| formula | symmetry | case | theory | shortest sulfur-iridium distance [Å] | separation of the sulfur atom from the closest ideal S-neighboring iridium lattice site [Å] |
|---|---|---|---|---|---|
| Ir | Fm-3m | interstitial S, most stable site, S next to 6 Ir | DFT (r2SCAN) | 2.17 | 1.93 |